Simulation summary

Q: What does r2SCAN+U give for Li$_{3}$FeNbO$_{5}$ [P$\bar{1}$, no. 2]?
A: The enthalpy of formation is -2.41 eV/atom.

Task: estimate the DFT (PBE) result for BaGaSb [Cmcm, no. 63].
Answer: enthalpy of formation -0.59 eV/atom

Task: estimate the DFT (r2SCAN) result for LiBiO3 [R3c].
Answer: mass per unit volume 7.58 g/cm^3, E$_{hull}$ (compound itself excluded from the hull) 9 meV atom⁻¹ and cohesive energy per atom 3.81 eV/atom

Q: What does r2SCAN+rVV10 give for Zn2SiS4 [I-42m]?
A: The mass per unit volume is 3.35 g/cm^3, the E$_{hull}$ (compound itself excluded from the hull) is -1 meV atom⁻¹ and the cohesive energy per atom is 3.81 eV/atom.